| formula | case | functional | remark | C_Q(¹⁷O) [MHz] |
|---|---|---|---|---|
| a-InGaZnO4 model prepared by cooling at 270 K/ps | O atom (bonded to 2 In and 1 Ga; 3.13 Å from the defect) at an O vacancy holding one H (charge +1; as H on metal; the missing O was bonded to 2 In, 1 Ga and 1 Zn; nearest metals In at 2.0 Å, Zn at 2.2 Å, In at 2.8 Å, Ga at 3.3 Å and Ga at 3.5 Å) | HSE06 on r2SCAN geometries | such values missed their lab check; a learned potential made the glass; includes a lasting rearrangement of the glass | 6.48 |